DFT results

| crystal | space group | case | method | remark | isotropic ²⁹Si hyperfine coupling a [MHz] | axial ²⁹Si hyperfine coupling b (A∥ = a + 2b) [MHz] |
|---|---|---|---|---|---|---|
| 4H-SiC | - | complex of carbon on the silicon site and a missing silicon atom (CSi–VSi), 4H polytype, charge -1, spin 3/2, on the hexagonal site of Si and the quasi-cubic site of Si, about Cs symmetry, nucleus: Si with 4 C at 1.87 to 1.92 Å, 1.88 Å from the atom with the most spin, mean of 2 alike | DD-PBE0 on HSE06 geometries | the isotropic part lacks core polarization | 11.2 | 0.24 |
| β-Si3N4 | P63/m | Ti on Si's site, charge -2, spin 1, about Cs symmetry, nucleus: Si with 4 N at 1.63 to 1.76 Å, 3.0 Å from the atom with the most spin, mean of 2 alike | HSE06 hybrid DFT | the isotropic part lacks core polarization | -20.9 | -0.86 |
| diamond cubic Si | - | complex of a substitutional germanium dopant and cobalt at an interstitial site (Ge_{Si}–Co_{i}), charge +1, spin 1, about C2v symmetry, nucleus: Si with 4 Si at 2.35 to 2.36 Å, 4.52 Å from the atom with the most spin, mean of 4 alike | DD-PBE0 on HSE06 geometries | the isotropic part lacks core polarization | -3.78 | -0.76 |
| low quartz (SiO2) | - | complex of an arsenic dopant on a silicon site and a phosphorus dopant on a silicon site (AsSi–PSi), charge +1, spin 1/2, about C1 symmetry, nucleus: Si with 4 O at 1.60 to 1.64 Å, 3.19 Å from the atom with the most spin | PBEsol on HSE06 geometries | this charge is never the stable one; the isotropic part lacks core polarization | -28.3 | -1.94 |